NiPdZn2As2 (P-4m2), +1.5% axial strain along [100] at fixed cross-section / PET-OMat-S (machine-learned potential) / energy relative to the unstrained cell: 1.599 meV/atom / uniaxial stress, positive in tension: 2.054 GPa
cuprite dicopper oxide, -1.5% (111) biaxial strain / SCAN+rVV10 / energy relative to the unstrained cell: 0.634 meV/atom / mean in-plane stress, positive in tension: 0.017 GPa
Zn6S3Se2Te (P3m1), -0.75% (0001) biaxial strain / SevenNet-l3i5+D3(BJ) (machine-learned potential) / energy relative to the unstrained cell: 0.868 meV/atom / mean in-plane stress, positive in tension: -0.853 GPa
AgGaSe2O8 (C2/m), -3% (001) biaxial strain / r²SCAN+D3(BJ)-ATM / energy relative to the unstrained cell: 11.43 meV/atom / mean in-plane stress, positive in tension: -4.817 GPa
AgTeO (P1), -2% (001) biaxial strain / PBEsol / energy relative to the unstrained cell: 2.025 meV/atom / mean in-plane stress, positive in tension: -0.845 GPa
MgLaCu2 (Fm-3m), +2.4% (111) biaxial strain / optB88-vdW (remark: doubtful) / energy relative to the unstrained cell: 2.972 meV/atom
CdZn3Hg2S5Se (Cm), +2.4% (001) biaxial strain / Stillinger-Weber (force field) / energy relative to the unstrained cell: 9.823 meV/atom / mean in-plane stress, positive in tension: 2.827 GPa
In4NPAs2 (R3m), +1% uniaxial strain along [1-100] / SevenNet-0 (machine-learned potential) / energy relative to the unstrained cell: 0.422 meV/atom / uniaxial stress, positive in tension: 0.537 GPa
SiC (Cmmm), +0.8% biaxial strain in the (001) plane / HSE06+D3(BJ) / energy relative to the unstrained cell: 1.647 meV/atom / mean in-plane stress, positive in tension: 2.361 GPa
Hg5Se2Te3 (R3m), +0.75% uniaxial strain along [1-100] / r²SCAN / energy relative to the unstrained cell: 0.171 meV/atom / uniaxial stress, positive in tension: 0.250 GPa
InGaZnO4 (indium gallium zinc oxide) (R3m), under +3% shear between [0001] and [11-20] / PBEsol / energy relative to the unstrained cell: 1.974 meV/atom / shear stress: 1.806 GPa
ordered Ga0.5Al0.5As0.75Sb0.25 (Cmm2), uniaxially strained by +3% along [010] / MACE-MPA-0 (machine-learned potential) / energy relative to the unstrained cell: 5.177 meV/atom / uniaxial stress, positive in tension: 2.209 GPa
ordered NiSn1.25Ge0.75 (P-43m), uniaxially strained by +2.4% along [001] / LDA / energy relative to the unstrained cell: 3.965 meV/atom / uniaxial stress, positive in tension: 3.092 GPa
LiCuHfBr6 (R3), +0.75% shear strain between [1-100] and [0001] / rVV10 / energy relative to the unstrained cell: 0.027 meV/atom / shear stress: 0.042 GPa
Ta9Sn2Pb (C2/m), -2.4% biaxial strain in the (100) plane / PET-OMAD-S (machine-learned potential) / energy relative to the unstrained cell: 10.13 meV/atom / mean in-plane stress, positive in tension: -2.624 GPa
LiLa2NbO6 (P21/c), -0.5% (001) biaxial strain / MACE-MPA-0 (machine-learned potential) / energy relative to the unstrained cell: 0.310 meV/atom / mean in-plane stress, positive in tension: -0.756 GPa
BeZnSeTe (Pmm2), uniaxially strained by +1% along [001] / PET-OMat-S+D3(BJ) (machine-learned potential) / energy relative to the unstrained cell: 0.413 meV/atom / uniaxial stress, positive in tension: 0.610 GPa
ordered In0.2Al0.8As0.2Sb0.8 (R3m), uniaxially strained by +1.5% along [11-20] / r²SCAN / energy relative to the unstrained cell: 1.635 meV/atom / uniaxial stress, positive in tension: 1.186 GPa
Zr2CO (R-3m), uniaxially strained by +1% along [0001] / SevenNet-0 (machine-learned potential) / energy relative to the unstrained cell: 0.749 meV/atom / uniaxial stress, positive in tension: 1.935 GPa
A15 Ta3Sn, (001) biaxial strain, ε∥ = -3.6%, ε⊥ = 0 / PET-OMat-S (machine-learned potential) / energy relative to the unstrained cell: 65.81 meV/atom / mean in-plane stress, positive in tension: -17.34 GPa
BaZnO2 (barium zinc oxide) (Cmcm), +2% (010) biaxial strain / r²SCAN+D3(BJ)-ATM / energy relative to the unstrained cell: 6.555 meV/atom / mean in-plane stress, positive in tension: 3.355 GPa
In2BP3 (I-4m2), -3.6% (001) biaxial strain / AM05 / energy relative to the unstrained cell: 22.44 meV/atom / mean in-plane stress, positive in tension: -5.175 GPa
Ca3MgO4 (Cmmm), uniaxially strained by -0.8% along [001] / rigid-ion Morse (force field) / energy relative to the unstrained cell: 0.364 meV/atom / uniaxial stress, positive in tension: -1.157 GPa
NaHf2N3 (P-3m1), +1% (0001) biaxial strain / r²SCAN / energy relative to the unstrained cell: 3.828 meV/atom / mean in-plane stress, positive in tension: 4.792 GPa